{"compound": "TaWS3Se", "space_group": "C2/m, No. 12", "method": "PBE+D3(BJ)", "lattice constant a [Å]": 25.01, "lattice constant b [Å]": 3.263, "lattice constant c [Å]": 5.654, "density [g/cm³]": 7.965, "mean distance to the nearest neighbour [Å]": 2.446, "β of the conventional cell [°]": 102.6}
{"compound": "InTe", "space_group": "C2/m, No. 12", "system": "(010) face, slab thickness = 8.8 Å", "method": "PET-OMAD-S (machine-learned potential)", "surface energy [J/m²]": 0.2}